DFT results

compound & symmetry & method & result \\
\hline
Fr$_2$LiAlAs$_2$ & Ibam & r2SCAN+rVV10 & conduction-band effective mass 0.18 m_e \\
MgMnSi2O6 & C2/c & r2SCAN+U & elastic stiffness constant C$_{11}$ 184 GPa; elastic stiffness constant C$_{12}$ 78.5 GPa; elastic stiffness constant C$_{13}$ 81.2 GPa; elastic stiffness constant C$_{22}$ 129 GPa; elastic stiffness constant C$_{23}$ 67.8 GPa; elastic stiffness constant C$_{33}$ 211 GPa \\
LaNiGa2Al4 & P4/mmm & r2SCAN meta-GGA & interband imaginary permittivity ε″ at 3 eV 22; interband imaginary permittivity ε″ at 5 eV 8.1 \\
AsCl11 & P-1 & r2SCAN+rVV10 shifted to the HSE06 gap & theoretical optical absorption onset relative to E$_g$ 0.15 eV; E$_{onset}$ (direct absorption, α = 10/μm) 3.20 eV; α at 589 nm (direct transitions only) 0.00 per μm; theoretical maximum power conversion efficiency of a 0.5 μm thick solar cell from direct absorption 9.7 % \\
V2Mo8Al & C2/m & r2SCAN meta-GGA & density of states at the Fermi level 0.68 per eV per atom \\
Rb$_2$AgFeF$_6$ & Fm$\bar{3}$m & r2SCAN+U & formation energy -2.58 eV atom⁻¹ \\
Ca$_2$Ge$_2$Si & C2/m & r2SCAN meta-GGA & electric field gradient V$_{zz}$ at Si -3.03 ×10²¹ V/m²; electric field gradient asymmetry η at the silicon nucleus 0.65 \\
Cu$_3$SnS$_4$ & P$\bar{4}$3m & r2SCAN meta-GGA & S 3p-band center vs. E$_F$ (occupied states) -3.89 eV \\